Calculated properties

r2SCAN+rVV10 on rescaled r2SCAN geometries predicts that N interstitial migration in TaC (Fm-3m, no. 225) (remark: not checked against measurements) has an activation barrier for 3D migration neglecting zero-point vibrational energy of 1.07 eV and an Em for 3D diffusion (incl. r2SCAN ZPE) of 1.02 eV.
r2SCAN meta-GGA gives Cl interstitial migration in AuAl2 (Fm-3m, no. 225) (remark: not checked against measurements; the barrier differs much at the rougher settings that chose the path; reaching this path from the most stable site may cost more) an activation barrier for 3D migration neglecting zero-point vibrational energy of 0.34 eV and a ZPE-corrected migration barrier for 3D diffusion of 0.35 eV.
PBEsol on rescaled r2SCAN geometries predicts that C interstitial migration in TiSi (Pnma, no. 62) (remark: not checked against measurements; reaching this path from the most stable site may cost more) has an activation barrier for 3D migration neglecting zero-point vibrational energy of 1.80 eV and an Em for 3D diffusion (incl. r2SCAN ZPE) of 1.78 eV.
PBEsol on rescaled r2SCAN geometries gives Cl interstitial migration in IrAl (Pm-3m, no. 221) (remark: not checked against measurements; the real crystal is probably full of vacancies, unlike this ideal one; the small cell strains the interstitial, raising its energy; the small cell strains the saddle, raising its energy) an activation barrier for 3D migration neglecting zero-point vibrational energy of 0.60 eV and an Em for 3D diffusion (incl. r2SCAN ZPE) of 0.58 eV.
PBEsol on rescaled r2SCAN geometries gives O interstitial migration in TiAl (P4/mmm, no. 123) (remark: not checked against measurements; run without spin, though r2SCAN would give the crystal moments; a lower path may have been missed; reaching this path from the most stable site may cost more) an activation barrier for 3D migration neglecting zero-point vibrational energy of 1.39 eV and an Em for 3D diffusion (incl. r2SCAN ZPE) of 1.37 eV.
r2SCAN meta-GGA predicts that Cl interstitial migration in Ta (Im-3m, no. 229) (remark: not checked against measurements) has an activation barrier for 3D migration neglecting zero-point vibrational energy of 1.09 eV and a ZPE-corrected migration barrier for 3D diffusion of 1.07 eV.
r2SCAN meta-GGA predicts that O interstitial migration in Ru2Al3 (I4/mmm, no. 139) (remark: not checked against measurements) has an activation barrier for 3D migration neglecting zero-point vibrational energy of 2.47 eV and a ZPE-corrected migration barrier for 3D diffusion of 2.45 eV.
r2SCAN+rVV10 on rescaled r2SCAN geometries predicts that N interstitial migration in Mo (Im-3m, no. 229) (remark: the same calculation in r2SCAN missed its lab check on diffusivities) has an activation barrier for 3D migration neglecting zero-point vibrational energy of 0.85 eV and an Em for 3D diffusion (incl. r2SCAN ZPE) of 0.83 eV.